Simulation summary

We ran r²SCAN+rVV10 on monoclinic C12H24AgI3S6 [C2/m] and found that its elastic constant (C44) is 7.0 GPa, its elastic constant (C55) is 5.1 GPa, its elastic constant (C66) is 7.2 GPa, its elastic constant (C15) is 3.0 GPa, its elastic constant (C25) is -1.0 GPa and its elastic constant (C35) is -1.2 GPa.
We ran r2SCAN meta-GGA on Sr3Au4Sn7 [C2/m] and found that its elastic constant (C11) is 99.3 GPa, its elastic constant (C12) is 36.6 GPa, its elastic constant (C13) is 48.1 GPa, its elastic constant (C22) is 92.6 GPa, its elastic constant (C23) is 57.3 GPa and its elastic constant (C33) is 70.3 GPa.
We ran r2SCAN meta-GGA on orthorhombic Rh20Ca7B14 [Fmmm] and found that its elastic constant (C44) is 95.0 GPa, its elastic constant (C55) is 95.4 GPa and its elastic constant (C66) is 96.8 GPa.
We ran r2SCAN meta-GGA on LaSc4Cu5 [P4/mmm] and found that its elastic constant (C11) is 125 GPa, its elastic constant (C12) is 63.7 GPa, its elastic constant (C13) is 64.6 GPa, its elastic constant (C33) is 139 GPa, its elastic constant (C44) is 39.1 GPa and its elastic constant (C66) is 53.8 GPa.
We ran r2SCAN meta-GGA on orthorhombic In2Pd5Mn [Fmmm] and found that its elastic constant (C44) is 71.5 GPa, its elastic constant (C55) is 44.8 GPa and its elastic constant (C66) is 80.8 GPa.
When Nb2NiAs [P21/m] is calculated with r2SCAN meta-GGA, the elastic constant (C46) is -20.1 GPa.
We ran r2SCAN meta-GGA on tetragonal manganese thiogallate (MnGa2S4) [I-42m] and found that its elastic constant (C11) is 73.6 GPa, its elastic constant (C12) is 52.7 GPa, its elastic constant (C13) is 29.7 GPa, its elastic constant (C33) is 63.0 GPa, its elastic constant (C44) is 26.4 GPa and its elastic constant (C66) is 53.1 GPa.
When LaYNi2 [Pmc21] is calculated with r2SCAN meta-GGA, the elastic constant (C44) is 19.7 GPa, the elastic constant (C55) is 17.9 GPa and the elastic constant (C66) is 29.7 GPa.
When Zr3Fe2 [P4/mmm] is calculated with r2SCAN meta-GGA, the elastic constant (C11) is 210 GPa, the elastic constant (C12) is 62.8 GPa, the elastic constant (C13) is 67.0 GPa, the elastic constant (C33) is 177 GPa, the elastic constant (C44) is 29.3 GPa and the elastic constant (C66) is 35.2 GPa.
We ran r2SCAN meta-GGA on orthorhombic Li2OHI [Pnma] and found that its elastic constant (C11) is 21.4 GPa, its elastic constant (C12) is 5.3 GPa, its elastic constant (C13) is 15.9 GPa, its elastic constant (C22) is 44.9 GPa, its elastic constant (C23) is 8.6 GPa and its elastic constant (C33) is 29.4 GPa.
We ran r2SCAN meta-GGA on monoclinic Au2Ca3Ba [C2/m] and found that its elastic constant (C46) is -0.8 GPa.
We ran r2SCAN meta-GGA on tetragonal Al2Rh2La [P4/nmm] and found that its elastic constant (C11) is 174 GPa, its elastic constant (C12) is 89.7 GPa, its elastic constant (C13) is 94.8 GPa, its elastic constant (C33) is 168 GPa, its elastic constant (C44) is 29.5 GPa and its elastic constant (C66) is 37.9 GPa.
When monoclinic RhBiSr2O6 [C2/m] is calculated with r2SCAN meta-GGA, the elastic constant (C44) is 26.6 GPa, the elastic constant (C55) is 77.0 GPa, the elastic constant (C66) is 16.7 GPa, the elastic constant (C15) is 1.9 GPa, the elastic constant (C25) is -20.1 GPa and the elastic constant (C35) is -11.1 GPa.
When triclinic NbZnF6 [P-1] is calculated with r2SCAN meta-GGA, the elastic constant (C44) is 25.1 GPa, the elastic constant (C55) is 32.9 GPa, the elastic constant (C66) is 21.9 GPa, the elastic constant (C14) is -13.7 GPa, the elastic constant (C15) is -2.0 GPa and the elastic constant (C16) is -2.9 GPa.
We ran r²SCAN+U on NiMn3Cr2(PO4)6 [P1] and found that its elastic constant (C44) is 47.8 GPa, its elastic constant (C55) is 52.7 GPa, its elastic constant (C66) is 53.8 GPa, its elastic constant (C14) is -10.1 GPa, its elastic constant (C15) is -6.5 GPa and its elastic constant (C16) is 0.2 GPa.
When monoclinic Cr2PdAg2O6 [C2/m] is calculated with r²SCAN+U, the elastic constant (C11) is 218 GPa, the elastic constant (C12) is 71.9 GPa, the elastic constant (C13) is 68.9 GPa, the elastic constant (C22) is 215 GPa, the elastic constant (C23) is 70.7 GPa and the elastic constant (C33) is 262 GPa.
We ran r2SCAN meta-GGA on orthorhombic CrUB4 [Pbam] and found that its elastic constant (C44) is 236 GPa, its elastic constant (C55) is 230 GPa and its elastic constant (C66) is 260 GPa.
When tetragonal AgHfGe [I4/mmm] is calculated with r2SCAN meta-GGA, the elastic constant (C11) is 206 GPa, the elastic constant (C12) is 127 GPa, the elastic constant (C13) is 70.2 GPa, the elastic constant (C33) is 219 GPa, the elastic constant (C44) is 49.3 GPa and the elastic constant (C66) is 123 GPa.
When orthorhombic SnNiHo [Pnma] is calculated with r2SCAN meta-GGA, the elastic constant (C11) is 160 GPa, the elastic constant (C12) is 47.5 GPa, the elastic constant (C13) is 65.8 GPa, the elastic constant (C22) is 161 GPa, the elastic constant (C23) is 102 GPa and the elastic constant (C33) is 158 GPa.
We ran r2SCAN meta-GGA on monoclinic ZnCaGe2O6 [C2/c] and found that its elastic constant (C44) is 49.7 GPa, its elastic constant (C55) is 39.0 GPa, its elastic constant (C66) is 48.9 GPa, its elastic constant (C15) is 5.1 GPa, its elastic constant (C25) is 10.5 GPa and its elastic constant (C35) is 20.5 GPa.
We ran r²SCAN+U on monoclinic MnBiSrSbO6 [Pc] and found that its elastic constant (C11) is 206 GPa, its elastic constant (C12) is 77.7 GPa, its elastic constant (C13) is 79.5 GPa, its elastic constant (C22) is 173 GPa, its elastic constant (C23) is 88.3 GPa and its elastic constant (C33) is 163 GPa.
We ran r2SCAN meta-GGA on L12 Au3Ag [Pm-3m] and found that its elastic constant (C11) is 159 GPa, its elastic constant (C12) is 131 GPa and its elastic constant (C44) is 32.4 GPa.
We ran r²SCAN+rVV10 on OsSe2Br12 [C2/m] and found that its elastic constant (C46) is -3.1 GPa.
When triclinic V7S8 [P-1] is calculated with r2SCAN meta-GGA, the elastic constant (C11) is 151 GPa, the elastic constant (C12) is 47.9 GPa, the elastic constant (C13) is 61.1 GPa, the elastic constant (C22) is 159 GPa, the elastic constant (C23) is 66.7 GPa and the elastic constant (C33) is 184 GPa.
When AgSO3 [P21/c] is calculated with r2SCAN meta-GGA, the elastic constant (C46) is 1.3 GPa.
When triclinic LiC2HO4·H2O [P1] is calculated with r2SCAN meta-GGA, the elastic constant (C44) is 25.6 GPa, the elastic constant (C55) is 11.5 GPa, the elastic constant (C66) is 22.5 GPa, the elastic constant (C14) is 0.3 GPa, the elastic constant (C15) is 1.3 GPa and the elastic constant (C16) is -10.8 GPa.
We ran r²SCAN+rVV10 on C16H11BrO2 [P-1] and found that its elastic constant (C11) is 19.6 GPa, its elastic constant (C12) is 9.0 GPa, its elastic constant (C13) is 9.3 GPa, its elastic constant (C22) is 25.1 GPa, its elastic constant (C23) is 8.4 GPa and its elastic constant (C33) is 26.1 GPa.
When triclinic Mg7Cu2O9 [P-1] is calculated with r2SCAN meta-GGA, the elastic constant (C24) is 12.3 GPa, the elastic constant (C25) is -1.6 GPa, the elastic constant (C26) is 33.2 GPa, the elastic constant (C34) is -12.4 GPa, the elastic constant (C35) is -23.9 GPa and the elastic constant (C36) is 3.8 GPa.
We ran r2SCAN meta-GGA on orthorhombic MgAg5S4 [Immm] (remark: elastically unstable) and found that its elastic constant (C11) is 86.4 GPa, its elastic constant (C12) is 55.1 GPa, its elastic constant (C13) is 42.5 GPa, its elastic constant (C22) is 103 GPa, its elastic constant (C23) is 56.4 GPa and its elastic constant (C33) is 146 GPa.
When tetragonal Fe2SeS [P4mm] is calculated with r²SCAN+rVV10, the elastic constant (C11) is 80.6 GPa, the elastic constant (C12) is 36.1 GPa, the elastic constant (C13) is 14.9 GPa, the elastic constant (C33) is 28.9 GPa, the elastic constant (C44) is 13.6 GPa and the elastic constant (C66) is 49.9 GPa.
When Ti6Fe5Ir [Immm] is calculated with r2SCAN meta-GGA, the elastic constant (C44) is 80.8 GPa, the elastic constant (C55) is 84.9 GPa and the elastic constant (C66) is 78.9 GPa.
We ran r2SCAN meta-GGA on NiRhZnGe [I-4m2] (remark: elastically unstable) and found that its elastic constant (C11) is 164 GPa, its elastic constant (C12) is 220 GPa, its elastic constant (C13) is 162 GPa, its elastic constant (C33) is 227 GPa, its elastic constant (C44) is 67.9 GPa and its elastic constant (C66) is 104 GPa.